Computed values

r2SCAN run on Ag3Cd (I4/mmm) finished: electrical resistivity at 300 K = 3 uOhm cm
r2SCAN run on beta-aluminum titanate finished: ρ_calc = 3.72 g cm⁻³, decomposition energy ΔEd (compound minus competing phases) = 23 meV per atom, cohesive energy per atom = 6.55 eV/atom [observed: density = 3.68 g/cm³ (theoretical full density)]
r2SCAN run on Sc2SiS (Cmcm), (010) surface plane finished: work function = 3.2 eV
Boltzmann equation in r²SCAN+rVV10, with Hg's mass set to 112.4 run on MgHgTeSe (R3m), temperature: 300, mass of: Hg, mass: 112.4 finished: orientation-averaged phonon thermal conductivity at room temperature from the Boltzmann transport equation using r²SCAN and a modified mass for one element = 1.76 W m-1 K-1, phonon thermal conductivity κph in the highest-κ direction at room temperature, from the Boltzmann equation with r2SCAN and a modified mass for one element = 2.12 W m-1 K-1, κ_lat along the lowest-conductivity axis (T = 300 K, BTE, r²SCAN, mass of one atomic species changed) = 1.03 W m-1 K-1, κL,max/κL,min at room temperature (r²SCAN, BTE, mass of one element modified) = 2.06, isotopically pure average lattice thermal conductivity at room temperature (r2SCAN, BTE, one element's mass changed) = 1.78 W m-1 K-1, average phonon linewidth-to-frequency ratio at room temperature from the r2SCAN Boltzmann transport equation with the mass of one element modified = 6.77 %
G₀W₀@PBEsol run on HfTi3N4 (Cmmm), start: PBEsol finished: PBEsol+G0W0 quasiparticle lifetime of electrons 2 eV above the Fermi level = 2.7 fs, inelastic mean free path λ for electrons at 2 eV from one-shot GW with a PBEsol starting point = 0.58 nm, G0W0/PBEsol hot-hole lifetime at 2 eV = 5.0 fs, PBEsol+G₀W₀ inelastic mean free path (IMFP) of 2 eV holes = 4.0 nm, inelastic mean free path λ for electrons at 5 eV from one-shot GW with a PBEsol starting point = 0.3 nm
HSE06 run on CsNdMnS3 (Cmcm) (remark: 4f levels left out) finished: theoretical energy gap = 3.0 eV
PBEsol run on Fe5Co3 (Im-3m) finished: average phonon-limited current spin polarization = 89 %, largest phonon-limited transport spin polarisation along any direction = 89 %, magnitude of the mean spin polarization P of the phonon-limited conductivity = 89 %, phonon contribution to the resistivity at room temperature along the best-conducting axis = 2.77 uOhm cm
r2SCAN run on Cr5SiB2 (I4/mcm), (112) surface plane finished: surface formation energy = 2.8 J/m²
r²SCAN's bands fitted to HSE06's (with spin-orbit coupling) run on Cd5TeS4 (I-4), temperature: 600, bands: hse06, doping: 19 finished: band gap (+) or band overlap (−) of the band structure used, in HSE06 with SOC = 1.79 eV
r²SCAN+rVV10 run on Sc11Nb3O24 (P1) finished: ρ_calc = 4.49 g cm⁻³, decomposition energy ΔEd (compound minus competing phases) = 4 meV per atom, cohesive energy per atom = 7.23 eV/atom
strained cells' levels (r²SCAN, without spin-orbit coupling) run on tungsten sulfoselenide (WSeS) (P-3m1) finished: deformation potential constant E1 for electrons = 2.5 eV
HSE06 run on Ag2InAlSe2S2 (C2) finished: theoretical minimum direct energy gap = 1.95 eV, theoretical band gap including spin-orbit coupling = 1.92 eV
HSE06 run on cadmium silicon phosphide chalcopyrite finished: volume per atom = 21 Å³ per atom
r2SCAN run on CuPt-ordered InGaP2 (R3m) finished: magnetization M = 0.0 μB per atom
r2SCAN run on Ga4GeSb2Te (I-4) finished: ρ_calc = 5.42 g cm⁻³, decomposition energy ΔEd (compound minus competing phases) = 5 meV per atom, cohesive energy per atom = 3.06 eV/atom
rev-vdW-DF2 run on Te3Se (C2/m) finished: ΔEf = 0.0 eV/atom